According to r2SCAN, SrHe2TiF6 (space group Fm-3m) (remark: doubtful) has an average electron effective mass of 5.35 m_0.
According to HSE12, ZnTlAlSeTe3 (space group P1) has an average electron effective mass of 0.34 m_0.
According to r2SCAN, MgHfF6 (space group Fm-3m) has an average electron effective mass of 0.62 m_0.
According to PBEsol, ordered SrSe0.25Te0.25S0.5 (space group Cmmm) (remark: doubtful) has an average electron effective mass of 0.35 m_0.
According to r²SCAN-L, Rb2LiTcO4 (space group I-4) has an average electron effective mass of 2.20 m_0.
According to PBEsol, Na7TaO6 (space group R3) has an average electron effective mass of 0.42 m_0.
At the HISS level, Mg2LaBiO6 (space group R-3) shows an average electron effective mass of 0.58 m_0.
According to LDA, Mg3Cd3S4Te2 (space group P3m1) has an average electron effective mass of 0.13 m_0.
At the HSE06 level, Ag2CdSnSeS3 (space group Pm) shows an average electron effective mass of 0.18 m_0.
According to r2SCAN, ScAgOSe (space group P4/nmm) has an average electron effective mass of 0.28 m_0.
According to r²SCAN+D3(BJ), BaSrBiTaO6 (space group Cm) has an average electron effective mass of 0.63 m_0.
According to r²SCAN+D3(BJ)-ATM, Cs2GeS3 (space group C2/m) has an average electron effective mass of 1.69 m_0.
At the PBEsol level, ordered MgS0.25Te0.75 (space group Pmn21) shows an average electron effective mass of 0.19 m_0.
According to r2SCAN, BiSbNb2O8 (space group I-4) has an average electron effective mass of 0.95 m_0.
At the BEEF-vdW level, ordered Ga0.25Al0.625In0.125N (space group Pm) shows an average electron effective mass of 0.25 m_0.
According to HSE06, ordered Mg0.5Cd0.5PbN2 (space group I-4) (remark: doubtful: the gap is so narrow that the bands may be inverted) has an average electron effective mass of 0.04 m_0.